Computed values

With DFT (r2SCAN), we obtain for Ga2InLa2 (P4/mbm, #127) an occupation n_5d per La atom of 2.1, a centre of gravity of the occupied La 5d states with respect to the Fermi energy of -1.67 eV, an occupation n_4f per La atom of 0.1, a centre of gravity of the occupied La 4f states with respect to the Fermi energy of -1.05 eV, an occupation n_5s per In atom of 1.1 and a centre of gravity of the occupied In 5s states with respect to the Fermi energy of -5.40 eV.
With DFT (r2SCAN), we obtain for Zn2Ni5La5 (C2/m, #12) an occupation n_5d per La atom of 2.5, a centre of gravity of the occupied La 5d states with respect to the Fermi energy of -2.01 eV, an occupation n_4f per La atom of 0.2, a centre of gravity of the occupied La 4f states with respect to the Fermi energy of -1.50 eV, an occupation n_3d per Ni atom of 8.9 and a centre of gravity of the occupied Ni 3d states with respect to the Fermi energy of -1.83 eV.
Calculations on GaLuO3 (P6_3/mmc, #194) with DFT (r2SCAN) yield an occupation n_4p per Ga atom of 0.7, an occupied Ga 4p band centre relative to the VBM of -3.71 eV, an occupation n_2p per O atom of 4.9 and an occupied O 2p band centre relative to the VBM of -2.47 eV.
With DFT (r2SCAN), we obtain for CdBa3Ge2O8 (P-3m1, #164) an occupation n_4p per Ge atom of 1.0, an occupied Ge 4p band centre relative to the VBM of -3.07 eV, an occupation n_2p per O atom of 5.2 and an occupied O 2p band centre relative to the VBM of -1.46 eV.
With DFT (r2SCAN), we obtain for CrDy6Si2S14 (P1, #1) an occupation n_5d per Dy atom of 1.8, an occupation n_3d per Cr atom of 4.8, an occupied Cr 3d band centre relative to the VBM of -2.43 eV, an occupation n_3p per Si atom of 2.2, an occupation n_3p per S atom of 4.7 and an occupied S 3p band centre relative to the VBM of -4.16 eV.
With r2SCAN+rVV10, we obtain for BaAu2GeSeS3 (P1) an occupation n_5p per Ba atom of 6.0, an occupied Ba 5p band centre relative to the VBM of -13.43 eV, an occupation n_5d per Au atom of 9.6, an occupied Au 5d band centre relative to the VBM of -3.66 eV, an occupation n_4s per Ge atom of 1.2 and an occupied Ge 4s band centre relative to the VBM of -10.79 eV.
Calculations on Ba2Pt7Ga12 (P-6) with DFT (r2SCAN) yield an occupation n_5p per Ba atom of 5.9, a centre of gravity of the occupied Ba 5p states with respect to the Fermi energy of -13.26 eV, an occupation n_5d per Pt atom of 9.0, a centre of gravity of the occupied Pt 5d states with respect to the Fermi energy of -3.76 eV, an occupation n_4s per Ga atom of 1.2 and a centre of gravity of the occupied Ga 4s states with respect to the Fermi energy of -6.65 eV.
With DFT (r2SCAN), we obtain for Ga3Au2PdMg3 (P-62m, #189) an occupation n_4p per Ga atom of 2.7 and a centre of gravity of the occupied Ga 4p states with respect to the Fermi energy of -3.28 eV.
With DFT (r2SCAN), we obtain for GaRu5Ta4 (P4/mmm, #123) an occupation n_5d per Ta atom of 3.7, a centre of gravity of the occupied Ta 5d states with respect to the Fermi energy of -3.62 eV, an occupation n_4d per Ru atom of 7.3, a centre of gravity of the occupied Ru 4d states with respect to the Fermi energy of -3.42 eV, an occupation n_4s per Ga atom of 1.0 and a centre of gravity of the occupied Ga 4s states with respect to the Fermi energy of -8.05 eV.
Calculations on Nd2BC (C2/m) with r2SCAN+rVV10 yield an occupation n_5d per Nd atom of 2.0, a centre of gravity of the occupied Nd 5d states with respect to the Fermi energy of -2.00 eV, an occupation n_2p per B atom of 2.4, an occupation n_2p per C atom of 3.2 and a centre of gravity of the occupied C 2p states with respect to the Fermi energy of -3.16 eV.
Calculations on InK2Cl4F (P4/mmm, #123) with r2SCAN+rVV10 yield an occupation n_3p per Cl atom of 5.6, an occupied Cl 3p band centre relative to the VBM of -1.14 eV, an occupation n_2p per F atom of 5.6 and an occupied F 2p band centre relative to the VBM of -3.36 eV.
With r2SCAN+rVV10, we obtain for AlKGeSe3 (P2_1/m, #11) an occupation n_3p per K atom of 6.0, an occupied K 3p band centre relative to the VBM of -14.61 eV, an occupation n_3p per Al atom of 1.7, an occupation n_4s per Ge atom of 1.6, an occupied Ge 4s band centre relative to the VBM of -7.78 eV and an occupation n_4p per Ge atom of 2.3.
With DFT (r2SCAN), we obtain for Au8Cu4Sr (I4/mmm, #139) an occupation n_3d per Cu atom of 9.8, a centre of gravity of the occupied Cu 3d states with respect to the Fermi energy of -2.56 eV, an occupation n_5d per Au atom of 9.8 and a centre of gravity of the occupied Au 5d states with respect to the Fermi energy of -4.48 eV.
Calculations on InTa3Se6 (P63/mcm) with r2SCAN+rVV10 yield an occupation n_5s per In atom of 1.8, a centre of gravity of the occupied In 5s states with respect to the Fermi energy of -3.35 eV, an occupation n_5p per In atom of 1.1, an occupation n_5d per Ta atom of 4.0, a centre of gravity of the occupied Ta 5d states with respect to the Fermi energy of -2.76 eV and an occupation n_4p per Se atom of 4.4.
Calculations on C16H28Cl2N4PdS2 (P-1, #2) with r2SCAN+rVV10 yield an occupation n_2p per N atom of 3.1, an occupied N 2p band centre relative to the VBM of -5.94 eV, an occupation n_1s per H atom of 0.7, an occupied H 1s band centre relative to the VBM of -5.70 eV, an occupation n_4d per Pd atom of 8.8 and an occupied Pd 4d band centre relative to the VBM of -1.62 eV.
Calculations on AlGaAu3Cu (P2_1/m, #11) with DFT (r2SCAN) yield an occupation n_4p per Ga atom of 2.5, a centre of gravity of the occupied Ga 4p states with respect to the Fermi energy of -4.28 eV, an occupation n_3p per Al atom of 2.4 and a centre of gravity of the occupied Al 3p states with respect to the Fermi energy of -4.80 eV.